First-principles data

Calculations on a neutral N vacancy in BaZrN2 in P4/nmm with r²SCAN yield a total magnetic moment difference (cell with one vacancy minus perfect cell) of 0.00 μB. Calculations on a neutral vacant oxygen site in Li3Mn3Ti2O10 in P-1 with r²SCAN+U yield a total magnetic moment difference (cell with one vacancy minus perfect cell) of 0.00 μB. Calculations on a neutral Zn vacancy in PdZnIn in Pnma with r²SCAN yield a total magnetic moment difference (cell with one vacancy minus perfect cell) of 0.00 μB. With r²SCAN, we obtain for a neutral vacant iron site in Fe8Co2Ga in C2/m a total magnetic moment difference (cell with one vacancy minus perfect cell) of -2.29 μB. Calculations on a neutral vacant cadmium site in KAuCd3 in I4mm with r²SCAN yield a total magnetic moment difference (cell with one vacancy minus perfect cell) of 0.00 μB. Calculations on a neutral vacant oxygen site in CuRu2O6 in P321 with r²SCAN yield a total magnetic moment difference (cell with one vacancy minus perfect cell) of -1.81 μB. With r²SCAN+rVV10, we obtain for a neutral vacant tin site in KSnAs in P63mc a total magnetic moment difference (cell with one vacancy minus perfect cell) of 1.24 μB. Calculations on a neutral vacant aluminum site in LiSrAl3N4 in P-1 with r²SCAN yield a total magnetic moment difference (cell with one vacancy minus perfect cell) of 3 μB. With r²SCAN, we obtain for a neutral vacant nitrogen site in LuWN2 in Pnma a total magnetic moment difference (cell with one vacancy minus perfect cell) of 0.00 μB. With r²SCAN+U, we obtain for a neutral vacant vanadium site in Fe3CrV4O16 in P2/m a total magnetic moment difference (cell with one vacancy minus perfect cell) of 1 μB. Calculations on a neutral Ni vacancy in BaSrNi in C2/m with r²SCAN yield a total magnetic moment difference (cell with one vacancy minus perfect cell) of 1 μB. With r²SCAN, we obtain for a neutral Se vacancy in IrAsSe in P213 a total magnetic moment difference (cell with one vacancy minus perfect cell) of 0.00 μB.